First-principles data

[r²SCAN+rVV10] interfacial N in the Ru(0001)/two-layer graphene coincidence supercell, most stable site, one solute atom per 0.82 nm², matched at 13:16 surface cells, rotated by 13.9°, graphene strained by -1% and -1% (remark: an idealized interface, with no sites tried inside the graphene): smallest N-Ru spacing around the N solute = 1.86 Å, smallest N-C spacing around the N solute = 2.32 Å, net atomic charge of the N solute (Bader) = -0.92 e, Hirshfeld magnetic moment of the N solute = 0.00 μ_B, Voronoi polyhedral volume of the N solute atom = 10.3 Å3
[r2SCAN meta-GGA] nitrogen at the coincidence-lattice interface of ruthenium (0001) with the titanium-terminated (111) face of TiN, site of lowest segregation energy, one solute atom per 1.01 nm², near-coincidence match of 16:13 surface cells, in-plane rotation 13.9°, misfit accommodated by straining TiN 0.3% and 0.3% (remark: an idealized interface, with no sites tried inside the TiN): smallest N-Ru spacing around the N solute = 1.94 Å, smallest N-Ti spacing around the N solute = 2.01 Å, net atomic charge of the N solute (Bader) = -1.41 e, Voronoi polyhedral volume of the N solute atom = 8.6 Å3